HfTaCN (R3m, #160); PBEsol; formation energy per atom: -1.26 eV/atom
K5AgSe3 (P-62m, #189); r2SCAN; formation energy per atom: -1.01 eV/atom
Sc6GaN7 (Immm); PBE; formation energy per atom: -1.62 eV/atom
RhCo3 (R-3m); AM05 (remark: doubtful: it includes the strain energy of another functional's geometry); formation energy per atom: 0.11 eV/atom
CdMnTe2 (Pmmm, #47); PBEsol; formation energy per atom: -0.06 eV/atom
CsCd4As3 (R-3m, #166); PET-OMAD-S (machine-learned potential); formation energy per atom: -0.22 eV/atom
Hf2NiCu (Amm2, #38); WC; formation energy per atom: -0.30 eV/atom
beta-Ga2O3 (C2/m); r2SCAN (remark: doubtful: it includes the strain energy of another functional's geometry); formation energy per atom: -2.11 eV/atom; vs expt.: formation enthalpy = -1080 kJ/mol (298 K)
disodium sulfate-V; PBE+D3(BJ); formation energy per atom: -1.93 eV/atom; vs expt.: formation enthalpy = -1384.5 kJ/mol (298 K)
TaSiCSn (P3m1, #156); LDA (remark: doubtful: it includes the strain energy of another functional's geometry); formation energy per atom: 0.59 eV/atom
NiSi (Pmmn); PBE (remark: doubtful: it includes the strain energy of another functional's geometry); formation energy per atom: -0.44 eV/atom; vs expt.: NiSi (Pnma): formation enthalpy = -20.6 kcal/mol (298 K)
SnHgSe2 (P-6m2, #187); PBE+D3(BJ); formation energy per atom: -0.09 eV/atom
Al3AsSb2 (I-4m2, #119); PBEsol; formation energy per atom: -0.19 eV/atom
TeMoO6 (P4/mbm, #127); PBEsol (remark: doubtful: it includes the strain energy of another functional's geometry); formation energy per atom: -1.41 eV/atom
ordered InGa0.5Al0.5O3 (Cm, #8); rSCAN (remark: doubtful: it includes the strain energy of another functional's geometry); formation energy per atom: -2.17 eV/atom
LiV2O5 (Pmmn, #59); PBE (remark: doubtful: it includes the strain energy of another functional's geometry); formation energy per atom: -2.33 eV/atom
ordered Sn0.5Si0.5O2 (P-42_1m, #113); PBE; formation energy per atom: -2.02 eV/atom
ordered Zr0.5Ti0.5Si0.5Ge0.5 (Pmmm, #47); PW91 (remark: doubtful: it includes the strain energy of another functional's geometry); formation energy per atom: -0.49 eV/atom
Sn4PbSTe4 (R3m, #160); PBE; formation energy per atom: -0.33 eV/atom
ZrW2MoN4 (P3m1, #156); LDA (remark: doubtful: it includes the strain energy of another functional's geometry); formation energy per atom: -0.95 eV/atom
HgSnS2 (P-6m2, #187); LDA; formation energy per atom: -0.14 eV/atom
SbSeS (C2/m, #12); optB88-vdW; formation energy per atom: -0.29 eV/atom
ScFe2BiO6 (R3, #146); PBEsol; formation energy per atom: -1.81 eV/atom
ordered Ba0.5Sr0.5In2Sb2 (P-3m1, #164); PBE; formation energy per atom: -0.49 eV/atom
Hf8N5 (P-4m2, #115); r2SCAN; formation energy per atom: -1.56 eV/atom
α-lithium metagallate; LDA; formation energy per atom: -2.31 eV/atom
SrCu2PbSe4 (Ama2, #40); PET-OMAD-S (machine-learned potential); formation energy per atom: -0.63 eV/atom
InPO3 (R3m, #160); rev-vdW-DF2; formation energy per atom: -1.67 eV/atom
Ba3Zr2O7 (I4/mmm, #139); SCAN (remark: doubtful: it includes the strain energy of another functional's geometry); formation energy per atom: -3.53 eV/atom
ordered Hf0.5Zr0.5VW (Pmma, #51); PET-OMAD-S (machine-learned potential); formation energy per atom: -0.09 eV/atom
GeSc2S2Te2 (R3m); PET-OMAD-S (machine-learned potential) (remark: doubtful: it includes the strain energy of another functional's geometry); formation energy per atom: -1.02 eV/atom
K2SnBr3I3 (Fmm2, #42); PET-MAD-S 1.6 (machine-learned potential); formation energy per atom: -1.30 eV/atom